Computed values

- Rh$_4$As$_4$Se$_3$S (No. 8): MACE-MPA-0 (machine-learned potential) formation energy from the elements -0.57 eV atom⁻¹
- PdW$_4$ (No. 69): HSE03 N(E) within ~0.2 eV of E$_F$ 0.504 states/eV per atom
- CuNiO2 (C2/m), +0.5% biaxial strain in the (001) plane: PBEsol N(E) within ~0.2 eV of E$_F$ 0.307 states/eV per atom, Fermi-surface average of v$_F$ 2.458 10⁵ m/s, spin polarization P close to the Fermi level 83.11 %, maximum atom-resolved spin moment 1.106 μB, strain energy 0.320 meV/atom, average in-plane stress (tensile positive) 1.129 GPa
- V$_2$ZrHf$_3$N$_6$ (No. 187), in the unit cell of Hf$_3$ZrNb$_2$N$_6$: PBEsol phonon resistivity ρ$_{ph}$ perpendicular to c at T = 300 K 121.0 μΩ cm, phonon contribution to the c-axis resistivity at 300 K 102.8 μΩ cm, electron-phonon coupling constant λ 0.872, electronic mean free path ℓ at 300 K 1.552 nm
- Sn2Ge9Pb (P3m1): r2SCAN volume 26.3 Å3/atom
- Ag$_2$K$_2$Rb$_2$AsP (No. 6): N12 formation energy from the elements -0.22 eV atom⁻¹
- AlGa$_2$Ir$_3$ (No. 123): r²SCAN-L volume 13.9 Å3/atom
- SnAg$_2$MgTe$_4$ (No. 82), -1.2% strain applied along the [100] axis: HSE06 theoretical minimum direct band gap 1.145 eV, strain energy 0.366 meV/atom, uniaxial stress (+ tensile, − compressive) -0.282 GPa